DFT results

beta-gallium sesquioxide, interstitial Cl atom | r2SCAN | Bader charge on Cl for defect charge state q = +3: 1.04 e | Bader charge on Cl for defect charge state q = +2: 0.51 e
monoclinic BiSbTe$_{3}$ (space group #10), interstitial Cl atom, chemically ordered alloy | r2SCAN+rVV10 | Bader charge on Cl for defect charge state q = +1: -0.61 e | Bader charge on Cl for defect charge state q = -1: -0.71 e